DFT results

A sheet of MoSe2 (two layers, parallel, Se over Mo) was studied in vdW-DF (remark: doubtful), where its CBM depth below vacuum equals 4.1 eV.
Within RPBE+D3, a sheet of InSbSe2Te (two layers, parallel, Te over Se) (remark: doubtful) is found to have a CBM depth below vacuum of 5.5 eV.